First-principles data

When the band of the rock of CH3 bonded to Si (mixed with the antisymmetric Si-C stretch of CH3 bonded to Si; the 3rd highest in wavenumber of 3 such; 2 modes per cell) at the reacting site after the step N-H* + SiMe3(NMe2) → N-SiMe3* + HNMe2 on NH2-terminated α-cristobalite SiO2(101) (4.9 NH2/nm²) (A_cell = 1.6 nm²) is calculated with PBEsol (remark: not checked against measurements; one of several forms of this termination; the product may have lower forms; rough, from few k-points), the infrared band strength per cell, summed over the two in-plane axes is 100 km/mol.
We ran PBEsol on the band of the rock of PH2 bonded to Ge (one mode per cell) at the reacting site after the step PH3(g) → PH2* + H* (at two bonded surface atoms (bare Ge and bare Ge)) on otherwise H-terminated Ge(110) (A_cell = 1.4 nm²) (remark: not checked against measurements; the product may have lower forms) and found that its integrated IR absorption intensity per cell, polarised along the surface normal is 0.0 km/mol.
When the band of the symmetric Si-C stretch of CH3 bonded to Ru and Si (mixed with the skeletal bend at Ru bonded to C, 9 Ru and Si; one mode per cell) at the reacting site before the step Cl* + SiMe3* → SiMe3Cl (earlier: SiMe3Cl dissociates at its bond to Cl) on bare Ru(0001) (1.0 nm² cell) is calculated with PBEsol (remark: not checked against measurements), the integrated IR absorption intensity per cell, polarised along the surface normal is 0.6 km/mol.
When the band of the Si-N stretch of NH2 bonded to Si (mixed with the motion of the slab's own bonds; 4 modes per cell) at the reacting site before the step N-H* + MoF6 → N-MoF5* + HF on (0001) face of beta-Si3N4 carrying 6.0 NH2 sites and 6.0 NH sites per nm² (A_cell = 1.5 nm²) is calculated with r2SCAN+rVV10 (remark: not checked against measurements), the integrated IR absorption intensity per cell, polarised along the surface normal is 67 km/mol.
When the band of the bend of SiH bonded to three Si (2 modes per cell) at the reacting site before the step Si-H* + HfCl4 → Si-HfCl3* + HCl on Si(111), with one H on each top Si atom (1.2 nm² cell) is calculated with r2SCAN+rVV10 (remark: not checked against measurements; this method's intensities are noisy on Si and Ge, and weak ones by twofold or more), the integrated IR absorption intensity per cell, polarised along the surface normal is 0.1 km/mol.
We ran PBEsol on the band of the umbrella of CH3 bonded to Si (2 modes per cell) at the reacting site after the step O-H* + SiMe2(NMe2)2 → O-SiMe2(NMe2)* + HNMe2 on OH-covered monoclinic HfO2(-111) (2.3 terminal OH nm⁻², 2.3 bridging OH nm⁻²) (A_cell = 1.3 nm²) (remark: not checked against measurements; the product may have lower forms; rough, from few k-points) and found that its infrared band strength per cell, summed over the two in-plane axes is 65 km/mol.
We ran PBEsol on the band of the scissor of NH2 bonded to Al (6 modes per cell) at the reacting site before the step N-H* + MoO2Cl2 → N-MoO2Cl* + HCl on AlN(10-10) with NH2 and H coadsorbed one per site on all first-layer Al and N atoms respectively (A_cell = 0.9 nm²) (remark: not checked against measurements; rough, from few k-points) and found that its infrared band strength per cell, summed over the two in-plane axes is 11 km/mol.
When the band of the bend of OH bonded to two Al (the highest in wavenumber of 4 such; one mode per cell) at the reacting site before the step O-H* + SiMe3Cl → O-SiMe3* + HCl on OH-terminated α-Al2O3(0001) with 15.3 bridging OH nm⁻² (A_cell = 1.4 nm²) is calculated with r2SCAN+rVV10 (remark: not checked against measurements), the integrated IR absorption intensity per cell, polarised along the surface normal is 12 km/mol.